Computed values

transition-state theory on ωB97M(2)//PBE0-D3(BJ) gives the gas-phase reaction Li(Me-amd) + H2O → Li(OH) + HMe-amd (Me-amd: N,N'-dimethylacetamidinato) (remark: not checked against measurements; the saddle lies below the separated products; the reactants first form a complex; the barrier from the reactants' complex may be much higher) a lg(k′/s⁻¹) at 200 °C and 100 Pa coreactant partial pressure, pseudo-first-order of 3.6, a lg(k′/s⁻¹) at 300 °C and 100 Pa coreactant partial pressure, pseudo-first-order of 4.2 and a lg(k′/s⁻¹) at 400 °C and 100 Pa coreactant partial pressure, pseudo-first-order of 4.7. transition-state theory on r2SCAN-D4//PBE0-D3(BJ) gives the gas-phase reaction ZnF2 + NH3 → ZnF(NH2) + HF (remark: not checked against measurements; the saddle lies below the separated products; the reactants first form a complex; the barrier from the reactants' complex may be much higher) a lg(k′/s⁻¹) at 200 °C and 100 Pa coreactant partial pressure, pseudo-first-order of 3.2, a lg(k′/s⁻¹) at 300 °C and 100 Pa coreactant partial pressure, pseudo-first-order of 4.0 and a lg(k′/s⁻¹) at 400 °C and 100 Pa coreactant partial pressure, pseudo-first-order of 4.5. transition-state theory on PBE0-D3(BJ) gives the gas-phase reaction Ga(NMe2)3 + H2O → Ga(NMe2)2(OH) + HNMe2 (remark: not checked against measurements; the saddle lies below the separated products; the reactants first form a complex; the barrier from the reactants' complex may be much higher) a lg(k′/s⁻¹) at 200 °C and 100 Pa coreactant partial pressure, pseudo-first-order of 5.0, a lg(k′/s⁻¹) at 300 °C and 100 Pa coreactant partial pressure, pseudo-first-order of 4.6 and a lg(k′/s⁻¹) at 400 °C and 100 Pa coreactant partial pressure, pseudo-first-order of 4.3. transition-state theory on ωB97M-V//PBE0-D3(BJ) gives the gas-phase reaction GaH3 + H2S → GaH2(SH) + H2 (remark: not checked against measurements; the barrier from the reactants' complex may be much higher) a lg(k′/s⁻¹) at 200 °C and 100 Pa coreactant partial pressure, pseudo-first-order of -1.0, a lg(k′/s⁻¹) at 300 °C and 100 Pa coreactant partial pressure, pseudo-first-order of -0.2 and a lg(k′/s⁻¹) at 400 °C and 100 Pa coreactant partial pressure, pseudo-first-order of 0.4. transition-state theory on CCSD(T)//PBE0-D3(BJ) predicts that the gas-phase reaction SnCl2 + HF → SnFCl + HCl (remark: not checked against measurements; the saddle lies below the separated products; the reactants first form a complex; the barrier from the reactants' complex may be much higher) has a lg(k′/s⁻¹) at 200 °C and 100 Pa coreactant partial pressure, pseudo-first-order of 2.8, a lg(k′/s⁻¹) at 300 °C and 100 Pa coreactant partial pressure, pseudo-first-order of 2.9 and a lg(k′/s⁻¹) at 400 °C and 100 Pa coreactant partial pressure, pseudo-first-order of 2.9. transition-state theory on ωB97M(2)//PBE0-D3(BJ) predicts that the gas-phase reaction SiH2Cl2 + HF → SiH2FCl + HCl (remark: not checked against measurements; the barrier from the reactants' complex may be much higher) has a lg(k′/s⁻¹) at 200 °C and 100 Pa coreactant partial pressure, pseudo-first-order of -8.8, a lg(k′/s⁻¹) at 300 °C and 100 Pa coreactant partial pressure, pseudo-first-order of -6.7 and a lg(k′/s⁻¹) at 400 °C and 100 Pa coreactant partial pressure, pseudo-first-order of -5.3. transition-state theory on r2SCAN-D4//PBE0-D3(BJ) predicts that the gas-phase reaction SiMe3(OEt) + HF → SiMe3F + EtOH (remark: not checked against measurements; the barrier from the reactants' complex may be much higher) has a lg(k′/s⁻¹) at 200 °C and 100 Pa coreactant partial pressure, pseudo-first-order of -4.5, a lg(k′/s⁻¹) at 300 °C and 100 Pa coreactant partial pressure, pseudo-first-order of -3.3 and a lg(k′/s⁻¹) at 400 °C and 100 Pa coreactant partial pressure, pseudo-first-order of -2.5. transition-state theory on ωB97M-V//PBE0-D3(BJ) predicts that the gas-phase reaction MoCpMe(CO)3 + H2 → MoCpH(CO)3 + CH4 (remark: not checked against measurements; oxidative addition wasn't searched) has a lg(k′/s⁻¹) at 200 °C and 100 Pa coreactant partial pressure, pseudo-first-order of -17.5, a lg(k′/s⁻¹) at 300 °C and 100 Pa coreactant partial pressure, pseudo-first-order of -13.6 and a lg(k′/s⁻¹) at 400 °C and 100 Pa coreactant partial pressure, pseudo-first-order of -10.9. transition-state theory on ωB97M(2)//PBE0-D3(BJ) gives the gas-phase reaction CoCp2 + NH3 → CoCp(NH2) + CpH (remark: not checked against measurements; the saddle lies below the separated products; far from the other functionals; a ground state's spin is unsure; the products need a change of spin; the barrier from the reactants' complex may be much higher) a lg(k′/s⁻¹) at 200 °C and 100 Pa coreactant partial pressure, pseudo-first-order of -18.0, a lg(k′/s⁻¹) at 300 °C and 100 Pa coreactant partial pressure, pseudo-first-order of -13.2 and a lg(k′/s⁻¹) at 400 °C and 100 Pa coreactant partial pressure, pseudo-first-order of -10.8. transition-state theory on PBE0-D3(BJ) gives the gas-phase reaction Co(MeCp)(CO)2 + H2 → CoH(CO)2 + MeCpH (remark: not checked against measurements; the saddle lies below the separated products; a ground state's spin is unsure; the products need a change of spin; oxidative addition wasn't searched) a lg(k′/s⁻¹) at 200 °C and 100 Pa coreactant partial pressure, pseudo-first-order of -18.5, a lg(k′/s⁻¹) at 300 °C and 100 Pa coreactant partial pressure, pseudo-first-order of -14.5 and a lg(k′/s⁻¹) at 400 °C and 100 Pa coreactant partial pressure, pseudo-first-order of -11.8. transition-state theory on r2SCAN-D4//PBE0-D3(BJ) predicts that the gas-phase reaction SiH3Me + H2O → SiH3(OH) + CH4 (remark: not checked against measurements; the barrier from the reactants' complex may be much higher) has a lg(k′/s⁻¹) at 200 °C and 100 Pa coreactant partial pressure, pseudo-first-order of -16.1, a lg(k′/s⁻¹) at 300 °C and 100 Pa coreactant partial pressure, pseudo-first-order of -12.8 and a lg(k′/s⁻¹) at 400 °C and 100 Pa coreactant partial pressure, pseudo-first-order of -10.4. transition-state theory on CCSD(T)//PBE0-D3(BJ) gives the gas-phase reaction SiH2Br2 + HF → SiH2FBr + HBr (remark: not checked against measurements; the barrier from the reactants' complex may be much higher) a lg(k′/s⁻¹) at 200 °C and 100 Pa coreactant partial pressure, pseudo-first-order of -8.9, a lg(k′/s⁻¹) at 300 °C and 100 Pa coreactant partial pressure, pseudo-first-order of -6.8 and a lg(k′/s⁻¹) at 400 °C and 100 Pa coreactant partial pressure, pseudo-first-order of -5.3. transition-state theory on ωB97M(2)//PBE0-D3(BJ) predicts that the gas-phase reaction MoCl4(thf)2 + H2 → MoHCl3(thf)2 + HCl (thf: tetrahydrofuran) (remark: not checked against measurements; oxidative addition wasn't searched) has a lg(k′/s⁻¹) at 200 °C and 100 Pa coreactant partial pressure, pseudo-first-order of -11.1, a lg(k′/s⁻¹) at 300 °C and 100 Pa coreactant partial pressure, pseudo-first-order of -8.4 and a lg(k′/s⁻¹) at 400 °C and 100 Pa coreactant partial pressure, pseudo-first-order of -6.6. transition-state theory on ωB97M(2)//PBE0-D3(BJ) gives the gas-phase reaction Al(iBu)3 + H2O → Al(iBu)2(OH) + isobutane (remark: not checked against measurements; the reactants first form a complex; the barrier from the reactants' complex may be much higher) a lg(k′/s⁻¹) at 200 °C and 100 Pa coreactant partial pressure, pseudo-first-order of 3.1, a lg(k′/s⁻¹) at 300 °C and 100 Pa coreactant partial pressure, pseudo-first-order of 3.1 and a lg(k′/s⁻¹) at 400 °C and 100 Pa coreactant partial pressure, pseudo-first-order of 3.0. transition-state theory on CCSD(T)//PBE0-D3(BJ) predicts that the gas-phase reaction TaCl5 + SiH4 → TaHCl4 + SiH3Cl (remark: not checked against measurements) has a lg(k′/s⁻¹) at 200 °C and 100 Pa coreactant partial pressure, pseudo-first-order of -5.6, a lg(k′/s⁻¹) at 300 °C and 100 Pa coreactant partial pressure, pseudo-first-order of -4.1 and a lg(k′/s⁻¹) at 400 °C and 100 Pa coreactant partial pressure, pseudo-first-order of -3.0. transition-state theory on ωB97M-V//PBE0-D3(BJ) predicts that the gas-phase reaction Si(NEtMe)4 + H2O → Si(NEtMe)3(OH) + HNEtMe (remark: not checked against measurements; the barrier from the reactants' complex may be much higher) has a lg(k′/s⁻¹) at 200 °C and 100 Pa coreactant partial pressure, pseudo-first-order of -10.6, a lg(k′/s⁻¹) at 300 °C and 100 Pa coreactant partial pressure, pseudo-first-order of -8.5 and a lg(k′/s⁻¹) at 400 °C and 100 Pa coreactant partial pressure, pseudo-first-order of -7.0.